Calculated properties

## layered hexagonal (held flat) Al0.75Sc0.25N with In on 2.08% of the cation sites, stress-free, one quasi-random Al35Sc12InN48 cell
PBEsol results
remark: not checked against measurements
energy relative to the wurtzite phase: 87.6 meV per formula unit

## the aqueous equilibrium [Sn(OH)3(H2O)3]⁺ ⇌ [Sn(OH)4(H2O)2] + H⁺
LC-ωPBE-D3(BJ)/SMD//B3LYP-D4 with no outer waters and a literature proton hydration energy results
remark: the same calculation in ωB97M-V/SMD missed its lab check; the method's mean absolute error on like measurements is 4.1 log units
pKa at 25 °C: 1.5

## interstitial O at the asymmetric 40.5° grain boundary (5 -14 3)/(-5 -13 6) (Σ23) in bcc Mo, site ranked 27 of 86 from the most stable by a learned potential, 0.66 solute atoms per nm²
r2SCAN + Landauer transport results
remark: this method missed its lab check on pure metals' clean boundaries
specific resistance added to the clean boundary's: 0.038 fΩ m²
specific resistance: 0.965 fΩ m²
mean electron reflection probability (incident from the (5 -14 3) grain): 54.4 %
mean electron reflection probability (incident from the (-5 -13 6) grain): 53.7 %
Landauer conductance per area: 0.5598 ×10¹⁵ S/m²

## N dangling bond bonded to two Si, close to the interface of Si3N4 on polar GaN faces, 3.3 Å into the amorphous Si3N4 from interface 2, the N face, (000-1), of GaN against Si3N4, total charge 0, reaction: N• + H2 → N-H + H
r2SCAN results
remark: one path at one site in one model; the released atom ends up bonded, not free; more than one step, with one saddle converged; not checked against measurements
forward barrier: 0.35 eV

## underdense amorphous InGaZnO4 of density 5.24 g/cm³, O atom (of a hydroxyl; neighbours In at 2.12 Å (which has 5 O), In at 2.19 Å (6 O); H at 0.969 Å; 0.97 Å from the defect) at an O vacancy holding two H (charge +2; as one H on metal and a hydroxyl; the missing O was bonded to 2 In and 1 Ga; nearest metals Ga at 1.8 Å, In at 2.3 Å, In at 2.4 Å, Ga at 3.2 Å and In at 3.4 Å)
r2SCAN results
remark: not checked against measurements; a learned potential made the glass; without the cell's charged background, about 0.2 eV higher per unit of positive charge; with the core hole its sign may differ
initial-state O 1s binding-energy shift (relative to its element's mean in the defect-free film): 1.02 eV
initial-state O 1s binding-energy shift (relative to the same atom without the defect): 1.44 eV

## diamond cubic Si, pair made of interstitial O and interstitial N (O_i–N_i), charge -1, Cs symmetry, local vibrational mode: the highest of 5, an asymmetric Si-O-Si stretch
PBEsol at r2SCAN's lattice results
harmonic wavenumber (64-site cell, one k-point): 974 cm-1

## solid Zn(C8H16NS2)2 (C8H16NS2 has SMILES CCCN(C(=S)[S-])C(C)CC), molecular crystal, space group P21/c, 4 formula units per primitive cell, an ordered model of a disordered crystal
r2SCAN-D4//rev-vdW-DF2 results
remark: the same calculation in rev-vdW-DF2 missed its lab check on differences between like compounds
static sublimation energy (no vibrations): 156.6 kJ/mol
sublimation enthalpy at 298 K: 153.0 kJ/mol
D4 dispersion part of the static sublimation energy: 99.4 kJ/mol

## gas-phase DEA reaction ZrHF3 + e⁻ → ZrHF2⁻ + F
PBE0-D3(BJ)//ωB97X-D3(BJ) results
remark: not checked against measurements
thermochemical threshold energy at 0 K: 5.90 eV